DFT results

According to optB86b-vdW, a bilayer of α-In2Se3-type In2S3 (fourfold side down) on α-In2Se3-type In2S3 (fourfold side up) sliding from AcBbA BcCaB to AcBbA CaAbC stacking (under a vertical pressure of 2 GPa, sites lettered from the bottom, anions in capitals) (remark: not checked against measurements; a layer's own planes slip at some shifts, so it may keep its form only by symmetry) has an a (constrained to the monolayer lattice constant aML) of 3.882 Å, a shift in the vacuum electrostatic potential step, Δ(V_above − V_below) of -31.2 mV and a reversible 2D polarisation P⊥ (half the absolute change in perpendicular dipole moment per unit area) of 0.138 pC/m.

At the DFT (LDA) level, two α-In2Se3-type In2Te3 layers, the upper one fourfold side up and the lower one fourfold side down, sliding from AbBcA BaCcB to AbBcA CbAaC stacking (sites lettered from the bottom, anions in capitals) (remark: not checked against measurements; a layer's own planes slip at some shifts, so it may keep its form only by symmetry) shows an a (constrained to the monolayer lattice constant aML) of 4.264 Å, a shift in the vacuum electrostatic potential step, Δ(V_above − V_below) of -159.2 mV, a reversible 2D polarisation P⊥ (half the absolute change in perpendicular dipole moment per unit area) of 0.705 pC/m and a maximum interlayer shear stress of 513 MPa.

At the rev-vdW-DF2 level, a bilayer of GaSe-type GaInS2 (S-In-Ga-S from the bottom) on HfSe2 sliding from AbC AccA to AbC BaaB stacking (sites lettered from the bottom, anions in capitals, strained to a common lattice) (remark: not checked against measurements) shows a lattice parameter of 3.734 Å, a shift in the vacuum electrostatic potential step, Δ(V_above − V_below) of -67.1 mV and a reversible 2D polarisation P⊥ (half the absolute change in perpendicular dipole moment per unit area) of 0.297 pC/m.

According to r²SCAN+rVV10, a bilayer of GaSe-type GaInS2 (S-In-Ga-S from the bottom) on ZrS2 sliding from AbC AbbA to AbC BccB stacking (sites lettered from the bottom, anions in capitals, strained to a common lattice) (remark: not checked against measurements) has a lattice parameter of 3.693 Å, an isotropic in-plane strain imposed on the ZrS2 layer of 0.45 %, a biaxial strain of the GaSe-type GaInS2 (S-In-Ga-S from the bottom) layer of -0.44 %, a magnitude of the electrostatic potential step across a lone GaSe-type GaInS2 layer on this lattice of 0.424 V, a shift in the vacuum electrostatic potential step, Δ(V_above − V_below) of -17.2 mV and a reversible 2D polarisation P⊥ (half the absolute change in perpendicular dipole moment per unit area) of 0.076 pC/m.